Calculated properties

According to DFT-r2SCAN, TlNpO4 (space group P2_1/c, No. 14) has a formation energy of -2.26 eV/atom.
According to DFT-r2SCAN, Cs2AgF4 (space group Cmce, No. 64) has a formation energy of -2.32 eV/atom.